{"compound": "K3NpSn2Se6", "space_group": "C2/m", "method": "r²SCAN+rVV10", "Sn 5s-band center vs. EF (occupied states) [eV]": -5.66, "per-atom electron population of the occupied Sn(5p) states": 1.7, "per-atom electron population of the occupied Se(4p) states": 4.7, "Se 4p-band center vs. EF (occupied states) [eV]": -2.42}